{"formula": "an isolated pair of neutral Be and Y atoms", "case": "lowest electronic state found, relative to the separate atoms", "xc": "scalar-relativistic CCSD(T)", "remark": "not checked against measurements", "pair potential V(r) at r = 0.35 Å [eV]": 981.0, "pair potential V(r) at r = 0.4 Å [eV]": 702.1, "pair potential V(r) at r = 0.45 Å [eV]": 511.7, "pair potential V(r) at r = 0.5 Å [eV]": 381.0, "pair potential V(r) at r = 0.6 Å [eV]": 225.3, "pair potential V(r) at r = 0.7 Å [eV]": 142.4}
{"formula": "a-In-Ga-O (In:Ga = 1:5) containing an O_i defect", "case": "at a site where it rests at charge 0 as a peroxide ion, with O bonded to Ga at 1.88 Å, In at 2.13 Å, and O bonded to Ga at 1.86 Å", "xc": "hybrid DFT (HSE06)", "remark": "a learned potential made the glass; not checked against measurements, and a related check on crystals missed; a single hole may be bound too weakly; one site in one model; includes a lasting rearrangement of the glass", "effective U of the defect [eV]": -0.80}
{"formula": "hydroxylated monoclinic ZrO2(-111), with 4.5 bridging OH per nm²", "case": "reaction HfCl4 → HfCl3* + Cl*, 1.33 nm² cell", "xc": "ωB97M-V//r²SCAN+rVV10", "remark": "r2SCAN+rVV10 missed its lab check on barriers; an unconfirmed saddle; includes a rearrangement of the surface; the saddle may be that of another motion", "activation energy Ea referenced to the adsorbed state [eV]": 1.39}
{"formula": "diamond (carbon)", "case": "nearest-neighbor H_i–V_C pair, charge 0, spin 3/2, about C3v symmetry", "xc": "hybrid DFT (HSE06)", "remark": "such values missed their lab check; a state with opposed spins is lower; not HSE06's ground state; not corrected for spin contamination", "spin-spin contribution to the zero-field splitting D [MHz]": 2001, "spin-spin ZFS parameter abs(ESS) [MHz]": 0.00}
{"formula": "β-Si3N4(0001) with 6.0 OH and 6.0 NH per nm²", "case": "reaction O-H* + SiMe3(NMe2) → O-SiMe3* + HNMe2 (SiMe3(NMe2) = (dimethylamino)trimethylsilane), 1.50 nm² cell", "xc": "r²SCAN+rVV10", "remark": "not checked against measurements; the slab has a lower form", "ΔE_rxn (separated reactants → adsorbed products) [eV]": -1.50, "ΔE_rxn (separated reactants → separated products) [eV]": -0.99, "gaseous product desorption energy [eV]": 0.51}
{"formula": "OsLaSi3", "sg": "I4mm", "case": "r2SCAN structure", "xc": "hybrid DFT (HSE06)", "average carrier speed at the Fermi level [×10⁵ m/s]": 6.93}
{"formula": "InGaZnO4 with an amorphous structure", "case": "O atom (neighbours Ga at 2.05 Å (which has 6 O), Zn at 2.05 Å (5 O), Ga at 2.09 Å (4 O), In at 2.15 Å (5 O); 2.85 Å from the defect) at an O vacancy (charge 0; the missing O was bonded to 2 Ga and 1 Zn; nearest metals Ga at 1.6 Å, Zn at 1.6 Å, Ga at 1.7 Å, Zn at 3.1 Å and In at 3.3 Å)", "xc": "LAK ΔSCF on r²SCAN geometries", "remark": "not checked against measurements; a learned potential made the glass", "ΔBE(O 1s) relative to the O mean in the defect-free film [eV]": -0.24}
{"formula": "(011) facet of polar orthorhombic HfO2 (space group Pca21)", "case": "polar axis c, with water at a chemical potential of -1.0 eV from a free molecule's energy at 0 K, lowest termination found, mean of both sides, with H⁺ taken off on the polarization's positive face and H⁺ added on its negative one", "xc": "r²SCAN+rVV10", "remark": "not checked against measurements", "water coverage [H2O per nm²]": 8.1}
{"formula": "gaseous ScH2(NH2)⁺", "case": "doublet, rearranged, cation of: amidodihydridoscandium", "xc": "ωB97X-D3(BJ)", "zero-point energy EZP [eV]": 1.150, "highest harmonic frequency [1/cm]": 3560}
{"formula": "alpha-quartz silicon(IV) oxide", "case": "nearest-neighbor P_Si–C_Si pair, charge 0, spin 1/2, about C1 symmetry, nucleus: Si with 4 O at 1.61 to 1.62 Å, 2.89 Å from the atom with the most spin", "xc": "PBEsol on HSE06 geometries", "remark": "this charge is never the stable one; the isotropic part lacks core polarization", "isotropic part of the ²⁹Si hyperfine tensor [MHz]": -14.0, "axial spin-dipolar term b of the ²⁹Si A-tensor (A∥ = a_iso + 2b) [MHz]": -2.15}
{"formula": "ZnO (zinc monoxide)", "case": "nearest-neighbor V_O–N_O pair, charge 0, spin 1/2, about Cs symmetry, nucleus: N with 4 Zn at 1.87 to 1.96 Å, part of the defect, 4.55 Å from the atom with the most spin", "xc": "hybrid DFT (HSE06)", "remark": "this charge is never the stable one", "p contribution to the site's PAW-sphere spin magnetisation [electrons]": 0.051}
{"formula": "the reaction CH2C(C)C(C)CH2O* → CH2C(C)C(C)CHO* + H* on Ru(0001)", "xc": "rev-vdW-DF2", "remark": "this method missed its lab check", "forward activation barrier from the adsorbed reactant [eV]": 0.91}
{"formula": "CoCp2 adsorbed on bare Ti(0001)", "case": "coverage 0.84 per nm², intact", "xc": "rev-vdW-DF2", "remark": "the same calculation in r2SCAN+rVV10 missed its lab check; the program warned about an electronic state; partly dissociated, with a bond stretched by over 18%", "electronic adsorption energy ΔE_ads, exothermic negative [eV]": -5.61}
{"formula": "Ru_n cluster (n = 2) on Si(100)-(2×1) precovered with one OH + H pair per dimer, all OH on a single side of the dimer row", "case": "lowest form found, including any reaction with the surface", "xc": "r²SCAN+rVV10", "remark": "this method missed its lab check; an atom lies within the surface; it reacts with the surface, and a lower structure may well be missing", "cluster binding energy per atom vs. separated adatoms on the surface (positive = bound) [eV]": 0.13, "formation energy per atom with respect to bulk metal [eV]": 1.52, "cohesive energy per atom of the adsorbed cluster, including its bonding to the surface, vs. free atoms (positive = bound) [eV]": 5.15}
{"formula": "CaTiO3 (perovskite, 8 f.u. cell, 2 La in place of Ca, 2 Al in place of Ti)", "case": "one quasi-random cell, stress-free, space group P1, pseudocubic axes a ≤ b ≤ c", "xc": "DFT (LDA)", "remark": "not checked against measurements; the perovskite cell's tilts and polarity may come from its cation order; includes local shifts around the defects", "average polar displacement of Ti along a [Å]": 0.020, "mean Ti polar displacement ⟨ub⟩ [Å]": 0.007, "average polar displacement of Ti along c [Å]": 0.021}
{"formula": "scandium–cesium neutral-atom pair in isolation", "case": "lowest electronic state found, positive if the Cs end is positive", "xc": "scalar-relativistic r²SCAN", "dipole moment with the atoms 2 Å apart [D]": 2.30, "dipole moment with the atoms 2.2 Å apart [D]": 3.73, "dipole moment with the atoms 2.4 Å apart [D]": 5.07, "dipole moment with the atoms 2.6 Å apart [D]": 5.95, "dipole moment with the atoms 2.8 Å apart [D]": 6.44, "dipole moment with the atoms 3 Å apart [D]": 6.80}
{"formula": "Si–Si bond scission in Si(SiH3)2(OH)-SiH3 (Si cluster model) by aqueous F⁻ in the presence of NH4⁺", "case": "3 further explicit waters, etchant at 1 mol/L, its parts already together, an alternative to the lowest path found, direct path with no adduct", "xc": "PBE0-D3(BJ)/SMD//B3LYP-D4", "remark": "this method missed its lab check; rough, as a constrained structure stands in for a saddle", "Gibbs energy of activation at 25 °C taken as the largest increase from the reactants or any preceding minimum [kJ mol⁻¹]": 83.8}
{"formula": "SiHN(CH3)2(ads) → SiN(CH3)2(ads) + H(ads) on Si-terminated tetragonal MoSi2(112)", "xc": "RPBE//rev-vdW-DF2", "remark": "the surface itself rearranges; a lower path, on which other bonds change too, may exist; the barrier may be too low, as DFT didn't follow the whole path", "forward activation barrier from the adsorbed reactant [eV]": 0.66}
{"formula": "corundum-type gallium sesquioxide", "case": "Zn_i, with the pure elements as reservoirs", "xc": "r²SCAN with HSE06 band edges", "remark": "a lower state may be missing; not checked against measurements", "formation energy for EF in the middle of the band gap [eV]": 0.62, "ground-state defect charge for EF − EV = Eg/2 [e]": 2}
{"formula": "electron-induced ion-pair dissociation of gaseous GaCl2(OSiH3) into the GaCl2⁻ anion and a rearranged SiH3O⁺ cation", "xc": "PBE0-D3(BJ)//ωB97X-D3(BJ)", "remark": "not checked against measurements", "minimum energy thermochemically required for the reaction at 0 K [eV]": 7.50}
{"formula": "non-crystalline In–Ga–Zn oxide with [In]:[Ga]:[Zn] = 1:3:2", "case": "O atom (bonded to 2 Ga and 2 Zn at 1.87 to 2.27 Å), defect-free, quenched sample 2", "xc": "HSE06 on r²SCAN geometries", "remark": "such values missed their lab check; a learned potential made the glass; the sign means little, as η is near 1", "electric quadrupole coupling constant C_Q of the O-17 nucleus [MHz]": 3.65}
{"formula": "dissociative electron attachment to gas-phase CF3SO3H producing CF3SO2⁻ and OH", "case": "parent molecule: trifluoromethanesulfonic acid", "xc": "PBE0-D3(BJ)//ωB97X-D3(BJ)", "remark": "not checked against measurements", "minimum energy thermochemically required for the reaction at 0 K [eV]": 0.36}
{"formula": "reaction AlH(EtCp)* → Al(EtCp)* + H* on Al-terminated RuAl(100)", "xc": "harmonic transition-state theory on r²SCAN+rVV10//rev-vdW-DF2", "remark": "the same calculation in rev-vdW-DF2 missed its lab check on barriers", "log10 of the forward rate constant in s⁻¹ at 200 °C": 4.0, "log10 of the forward rate constant in s⁻¹ at 300 °C": 5.6, "log10 of the forward rate constant in s⁻¹ at 400 °C": 6.8, "log10 of the reverse reaction rate per site in s⁻¹ at unit coverages and 300 °C": 12.1}
{"formula": "GaN (gallium mononitride)", "case": "nearest-neighbor F_i–V_Ga pair, charge +1, spin 3/2, about C3v symmetry, nucleus: N with 4 Ga at 1.94 to 1.96 Å, 2.95 Å from the atom with the most spin, mean of 6 alike", "xc": "r²SCAN on HSE06 geometries", "remark": "a state with opposed spins is lower; the ground state is unsure", "¹⁴N nuclear quadrupole coupling constant [MHz]": 0.08, "net spin within the atom's Voronoi cell [electrons]": 0.040}